Compound	Space group	Case	Theory	Remark	Result	experimental value
TiTa2Mo6	#162	-	DFT (PBEsol)	-	formation energy per atom -0.12 eV/atom	-
Cs2LiIrBr6	#164	Se-for-Br substitution, 1 out of 18	r2SCAN meta-GGA	-	energy of substitution 1.78 eV	-
PtSi2	#225	Al-for-Pt substitution, 1 out of 16	OFR2	doubtful: it includes the strain energy of another functional's geometry	energy of substitution 2.89 eV	-
Y4Ag2InGa	R-3m	-	r2SCAN meta-GGA	-	DOS within ~0.2 eV of E_F 0.642 states/eV per atom	-
HgZn2SeTe2	#1	neutral Hg self-interstitial, supercell size: 24 atoms	r2SCAN meta-GGA	-	calculated HOMO-LUMO energy gap ΔE_HL 0.053 eV	-
Pd3In	#221	Bi-for-Pd substitution, 1 out of 24	r2SCAN meta-GGA	-	energy of substitution -0.11 eV	-
Hf2ZrN	Cmmm	(100) surface, 4.8 Å film	N12	doubtful: it includes the strain energy of another functional's geometry	surface energy γ 1.97 J m⁻²	-
CdBe2SeS2	#9	-	MS2	doubtful: it includes the strain energy of another functional's geometry	formation energy per atom -0.88 eV/atom	-
Mg2CdHgTe4	Amm2	Bi substituting for Te (next to 1 Cd, 1 Hg and 2 Mg), 1 in 16	DFT-LDA	doubtful: it includes the strain energy of another functional's geometry	energy of substitution 2.13 eV	-
Fe5Co3Pt8	#6	-	HSEsol	-	DOS within ~0.4 eV of E_F 0.298 states/eV per atom; spin polarization near E_F -26.64 %; maximum site-projected spin moment 3.565 μ_B	-
LaY2Ga6	#162	Al-for-Ga substitution, 1 out of 18	HSE06 hybrid DFT	-	energy of substitution 0.33 eV	-
Ca6O5F	#12	(010)-oriented surface, 5.1 Å thick layer	AM05	-	DOS within ~0.2 eV of E_F 0.155 states/eV per atom	-
Pd4Au4Ag	#139	(100)-oriented surface, 8.4 Å thick layer	r2SCAN meta-GGA	-	DOS within ~0.2 eV of E_F 0.794 states/eV per atom	-
Li2ScSbS4	#10	-	HSE06 hybrid DFT	-	electron effective mass 0.68 mₑ	-
MgB2F8	C2/m	-	rVV10	-	volume per atom 11.6 Å³/atom	-
Ru2Al3	#139	Co-for-Al substitution (next to 6 Al and 8 Ru), 1 out of 15	HSE06 hybrid DFT	doubtful: it includes the strain energy of another functional's geometry	energy of substitution 1.92 eV	-
Au5AgZn4	P4/mmm	(110) surface, 8.6 Å film	DFT (PBEsol)	-	electron work function 4.84 eV	-
Cu2SnTe3	#8	-	DFT-LDA	-	DOS within ~0.4 eV of E_F 0.225 states/eV per atom	-
BaMg2PtAu	I4mm	(100) surface, 8.7 Å film	r2SCAN meta-GGA	-	mean nearest-neighbour distance 2.782 Å; slab thickness d between the centres of the outermost atoms 6.603 Å; minimum interatomic distance 2.590 Å	-
Mg2Au3Ag3	Immm	(010) surface, 9.6 Å film	optB88-vdW	doubtful	DOS within ~0.2 eV of E_F 0.313 states/eV per atom	-
rutile MgF2	P42/mnm	(001) surface, 13.8 Å film	r2SCAN meta-GGA	-	calculated bandgap 7.01 eV	bulk MgF2 (P42/mnm): band gap 12.2 eV
W3ReS2Se6	Pm	neutral W vacancy (site 1 of 3), 24-atom cell, from the pure elements	r²SCAN+rVV10	-	formation energy 5.02 eV	-
LaRh2GaGe	#107	neutral Ge-on-Rh antisite defect, supercell size: 25 atoms	HSE06 hybrid DFT	-	DOS within ~0.4 eV of E_F 0.431 states/eV per atom	-
Ti2SiAsTe2	#115	atomically thin sheet, 1-layer	PBEsol+DMFT	-	largest long-lived d-shell local moment in the paramagnetic state 0.099 μ_B; maximum equal-time d-shell moment 1.610 μ_B; quasi-particle mass in units of the bare band mass 1.144	-
HfWO4	#129	(100)-oriented surface, 7.1 Å thick layer	r²SCAN+rVV10	doubtful: the cells may differ in a second way, such as a distortion that only some of them made, so their differences needn't come from the stated change	DOS within ~0.2 eV of E_F 0.233 states/eV per atom	-
Sr2AuSb	#225	neutral Au vacancy, supercell size: 32 atoms	DFT-LDA	-	calculated HOMO-LUMO energy gap ΔE_HL 0.000 eV	-
W2Fe3Si	#194	-	DFT (PBEsol)	-	total magnetic moment per atom 0.70 μ_B/atom	-
GeSi3C3Sn	#6	neutral Sn-on-Ge antisite defect, supercell size: 32 atoms	MS-PBEl	-	DOS within ~0.4 eV of E_F 0.111 states/eV per atom	-
CoPtSi	#129	-	SevenNet-l3i5 (machine-learned potential)	-	volume per atom 12.9 Å³/atom	-
Sr2ZnGa3Al4	#115	neutral Sr vacancy, supercell size: 40 atoms	HSE06 hybrid DFT	-	DOS within ~0.4 eV of E_F 0.245 states/eV per atom	-
Y3ScIr4	#123	-	BEEF-vdW	-	DOS within ~0.4 eV of E_F 0.409 states/eV per atom	-
Rb2NaMgF6	I4/mmm	Ba substituting for Rb, 1 in 6	r²SCAN+D4	doubtful: it includes the strain energy of another functional's geometry	energy of substitution -7.16 eV	-